Calculated properties

InOBr in Pmmn; r2SCAN + spin-orbit coupling; valence spin splitting: 0.00 meV; valence spin splitting coefficient α: 0.00 eV Å; conduction spin splitting: 0.00 meV; conduction spin splitting coefficient α: 0.00 eV Å
triclinic C₂₄H₃₀N₆O₆S₂ in P-1; r2SCAN + spin-orbit coupling; valence spin splitting: 0.00 meV; valence spin splitting coefficient α: 0.00 eV Å; conduction spin splitting: 0.00 meV; conduction spin splitting coefficient α: 0.00 eV Å
triclinic Ce1 Hf7 O16 in P-1; r2SCAN + spin-orbit coupling; valence spin splitting: 0.00 meV; valence spin splitting coefficient α: 0.00 eV Å; conduction spin splitting: 0.00 meV; conduction spin splitting coefficient α: 0.00 eV Å
orthorhombic Ca1 Mo1 N4 Sr2 in Pmn2₁; r2SCAN + spin-orbit coupling; valence spin splitting: 0.00 meV; conduction spin splitting: 1 meV
monoclinic In5 S6 Tl1 in P2₁/m; r2SCAN + spin-orbit coupling; valence spin splitting: 0.00 meV; valence spin splitting coefficient α: 0.00 eV Å; conduction spin splitting: 0.00 meV; conduction spin splitting coefficient α: 0.00 eV Å
orthorhombic Ni3 Rb2 Te4 in Fmmm; r2SCAN + spin-orbit coupling; valence spin splitting: 0.00 meV; valence spin splitting coefficient α: 0.00 eV Å; conduction spin splitting: 0.00 meV; conduction spin splitting coefficient α: 0.00 eV Å
triclinic C₃H₁₆Cd₂N₂O₁₄S₃ in P-1; r2SCAN + spin-orbit coupling; valence spin splitting: 0.00 meV; valence spin splitting coefficient α: 0.00 eV Å; conduction spin splitting: 0.00 meV; conduction spin splitting coefficient α: 0.00 eV Å
hexagonal Ba1 O4 Sn3 in P-62c; r2SCAN + spin-orbit coupling; valence spin splitting: 0.00 meV; conduction spin splitting: 0.00 meV
rhombohedral Cs2 F6 Sb1 Tl1 in R3; r2SCAN + spin-orbit coupling; valence spin splitting: 10 meV; valence spin splitting coefficient α: 0.18 eV Å; conduction spin splitting: 160 meV; conduction spin splitting coefficient α: 0.85 eV Å
tetragonal Ag1 Al2 Li1 Se4 in I-4; r2SCAN + spin-orbit coupling; valence spin splitting: 15 meV; conduction spin splitting: 0.00 meV
orthorhombic As1 Os1 Sb1 in Pmn2₁; r2SCAN + spin-orbit coupling; valence spin splitting: 0.00 meV; conduction spin splitting: 61 meV
KAtBr4 in I4/mcm; r2SCAN + spin-orbit coupling; valence spin splitting: 0.00 meV; valence spin splitting coefficient α: 0.00 eV Å; conduction spin splitting: 0.00 meV; conduction spin splitting coefficient α: 0.00 eV Å
rhombohedral Fe8 Ge1 Si3 Ti4 in R-3m; r2SCAN + spin-orbit coupling; valence spin splitting: 0.00 meV; valence spin splitting coefficient α: 0.00 eV Å; conduction spin splitting: 0.00 meV; conduction spin splitting coefficient α: 0.00 eV Å
ScH2Cl3 in P63/mmc; r2SCAN + spin-orbit coupling; valence spin splitting: 0.00 meV; valence spin splitting coefficient α: 0.00 eV Å; conduction spin splitting: 0.00 meV; conduction spin splitting coefficient α: 0.00 eV Å
monoclinic I1 O7 P1 Pb2 in P2₁/c; r2SCAN + spin-orbit coupling; valence spin splitting: 0.00 meV; valence spin splitting coefficient α: 0.00 eV Å; conduction spin splitting: 0.00 meV; conduction spin splitting coefficient α: 0.00 eV Å
orthorhombic F1 O5 Ti1 Tl1 W1 in Ima2; r2SCAN + spin-orbit coupling; valence spin splitting: 12 meV; conduction spin splitting: 87 meV; conduction spin splitting coefficient α: 0.27 eV Å
trigonal B6 Ba1 F2 O24 Si3 Y6 in P3m1; r2SCAN + spin-orbit coupling; valence spin splitting: 0.00 meV; conduction spin splitting: 0.00 meV
monoclinic Al1 Ba2 Li1 S4 in P2₁/m; r2SCAN + spin-orbit coupling; valence spin splitting: 0.00 meV; valence spin splitting coefficient α: 0.00 eV Å; conduction spin splitting: 0.00 meV; conduction spin splitting coefficient α: 0.00 eV Å
triclinic Na₄NpO₄(OH)₃·2H₂O in P-1; r2SCAN + spin-orbit coupling; valence spin splitting: 0.00 meV; valence spin splitting coefficient α: 0.00 eV Å; conduction spin splitting: 0.00 meV; conduction spin splitting coefficient α: 0.00 eV Å
triclinic Al1 As2 K1 O7 in P-1; r2SCAN + spin-orbit coupling; valence spin splitting: 0.00 meV; valence spin splitting coefficient α: 0.00 eV Å; conduction spin splitting: 0.00 meV; conduction spin splitting coefficient α: 0.00 eV Å
trigonal At1 Cl2 Cs3 in P-3m1; r2SCAN + spin-orbit coupling; valence spin splitting: 0.00 meV; valence spin splitting coefficient α: 0.00 eV Å; conduction spin splitting: 0.00 meV; conduction spin splitting coefficient α: 0.00 eV Å
monoclinic Ge1 S3 Si1 in P2₁/c; r2SCAN + spin-orbit coupling; valence spin splitting: 0.00 meV; valence spin splitting coefficient α: 0.00 eV Å; conduction spin splitting: 0.00 meV; conduction spin splitting coefficient α: 0.00 eV Å
triclinic C₁₈H₁₇N₃O₂ in P-1; r2SCAN + spin-orbit coupling; valence spin splitting: 0.00 meV; valence spin splitting coefficient α: 0.00 eV Å; conduction spin splitting: 0.00 meV; conduction spin splitting coefficient α: 0.00 eV Å
LuNbN2 in P63/mmc; r2SCAN + spin-orbit coupling; valence spin splitting: 0.00 meV; valence spin splitting coefficient α: 0.00 eV Å; conduction spin splitting: 0.00 meV; conduction spin splitting coefficient α: 0.00 eV Å
K3ScSb2 in Ibam; r2SCAN + spin-orbit coupling; valence spin splitting: 0.00 meV; valence spin splitting coefficient α: 0.00 eV Å; conduction spin splitting: 0.00 meV; conduction spin splitting coefficient α: 0.00 eV Å
ScNb3Se6 in P63/mcm; r2SCAN + spin-orbit coupling; valence spin splitting: 0.00 meV; valence spin splitting coefficient α: 0.00 eV Å; conduction spin splitting: 0.00 meV; conduction spin splitting coefficient α: 0.00 eV Å
Ba8SrCa3W4O24 in P-1; r2SCAN + spin-orbit coupling; valence spin splitting: 0.00 meV; valence spin splitting coefficient α: 0.00 eV Å; conduction spin splitting: 0.00 meV; conduction spin splitting coefficient α: 0.00 eV Å
tetragonal Bi1 Ca2 K2 P1 in P4mm; r2SCAN + spin-orbit coupling; valence spin splitting: 0.00 meV; conduction spin splitting: 0.00 meV; conduction spin splitting coefficient α: 0.23 eV Å
KAg2InCl6 in R3; r2SCAN + spin-orbit coupling; valence spin splitting: 12 meV; valence spin splitting coefficient α: 0.15 eV Å; conduction spin splitting: 0.00 meV
trigonal Mo2 S3 Se1 in P3m1; r2SCAN + spin-orbit coupling; valence spin splitting: 0.00 meV; conduction spin splitting: 3 meV
Y4Te3S4 in C2/m; r2SCAN + spin-orbit coupling; valence spin splitting: 0.00 meV; valence spin splitting coefficient α: 0.00 eV Å; conduction spin splitting: 0.00 meV; conduction spin splitting coefficient α: 0.00 eV Å
orthorhombic Ag1 Ce1 Fr1 S3 in Cmcm; r2SCAN + spin-orbit coupling; valence spin splitting: 0.00 meV; valence spin splitting coefficient α: 0.00 eV Å; conduction spin splitting: 0.00 meV; conduction spin splitting coefficient α: 0.00 eV Å